Task: estimate the harmonic transition-state theory on r2SCAN+rVV10//rev-vdW-DF2 result for CH3CH(CH3)OH* → CH3C(CH3)OH* + H* on Ru(0001) with 1.3 2,3-dimethylbutadiene molecules per nm² preadsorbed (1.59 nm² cell, dmbd: 2,3-dimethylbutadiene) (remark: the same calculation in rev-vdW-DF2 missed its lab check on clean surfaces' barriers; may be too fast, as any rise to the separated fragments isn't counted).
Answer: log10 of the forward rate coefficient in s⁻¹ at 200 °C 5.7, log10 of the forward rate coefficient in s⁻¹ at 300 °C 6.8 and log10 of the forward rate coefficient in s⁻¹ at 400 °C 7.7

Q: What does harmonic transition-state theory on r2SCAN+rVV10//rev-vdW-DF2 give for chlorine transfer to the surface (Si2Cl6* → SiCl2SiCl3* + Cl*) on tetragonal MoSi2(112) with Si termination and an initial Cl adatom density of 6.5 nm⁻² (1.24 nm² cell) (remark: the same calculation in rev-vdW-DF2 missed its lab check on clean surfaces' barriers; the surface itself rearranges; the saddle has no imaginary mode on a rigid slab; the layer rearranges into a higher form than its reference, and a lower one may exist; may include a further rebuilding of the surface; the barrier may be too low, as DFT didn't follow the whole path; may be too fast, as any rise to the separated fragments isn't counted)?
A: The log10 of the forward rate coefficient in s⁻¹ at 200 °C is -5.4, the log10 of the forward rate coefficient in s⁻¹ at 300 °C is -2.2 and the log10 of the forward rate coefficient in s⁻¹ at 400 °C is 0.1.